Nb2B3 in Cmcm, orthorhombic
functional: r²SCAN
reflectance (450 nm): 51 %
reflectance (550 nm): 54 %
reflectance (633 nm): 56 %
reflectance (650 nm): 57 %

Ca4YSe5 in I4/m
functional: r2SCAN+rVV10
reflectance (450 nm): 16 %
reflectance (550 nm): 12 %
reflectance (633 nm): 8 %
reflectance (650 nm): 7 %

InPtMg2Ba in I4mm, tetragonal
functional: r²SCAN
reflectance (450 nm): 54 %
reflectance (550 nm): 59 %
reflectance (633 nm): 64 %
reflectance (650 nm): 66 %

RuNiScY in P4mm, tetragonal
functional: r²SCAN
reflectance (450 nm): 42 %
reflectance (550 nm): 45 %
reflectance (633 nm): 52 %
reflectance (650 nm): 53 %

Ni2Mg3Y2 in Cmmm, orthorhombic
functional: r²SCAN
reflectance (450 nm): 61 %
reflectance (550 nm): 65 %
reflectance (633 nm): 65 %
reflectance (650 nm): 66 %

InZnLa2 in P4/mmm, tetragonal
functional: r²SCAN
reflectance (450 nm): 56 %
reflectance (550 nm): 62 %
reflectance (633 nm): 56 %
reflectance (650 nm): 56 %

GaZnV in P4/nmm, tetragonal
functional: r²SCAN
reflectance (450 nm): 66 %
reflectance (550 nm): 61 %
reflectance (633 nm): 59 %
reflectance (650 nm): 60 %

Ni7Mg3B2 in R-3m, rhombohedral
functional: r²SCAN
reflectance (450 nm): 49 %
reflectance (550 nm): 62 %
reflectance (633 nm): 64 %
reflectance (650 nm): 64 %

Ga5Rh6Hf in Cmmm, orthorhombic
functional: r²SCAN
reflectance (450 nm): 47 %
reflectance (550 nm): 46 %
reflectance (633 nm): 46 %
reflectance (650 nm): 46 %

Cu3GeS4 in Pmn21
functional: r²SCAN
reflectance (450 nm): 22 %
reflectance (550 nm): 23 %
reflectance (633 nm): 18 %
reflectance (650 nm): 17 %

CaLaRu2Sn2 in P4mm
functional: r²SCAN
reflectance (450 nm): 44 %
reflectance (550 nm): 45 %
reflectance (633 nm): 49 %
reflectance (650 nm): 50 %

ordered Zr0.2Ti0.8Ir in P4/mmm, tetragonal
functional: r²SCAN
reflectance (450 nm): 54 %
reflectance (550 nm): 57 %
reflectance (633 nm): 54 %
reflectance (650 nm): 53 %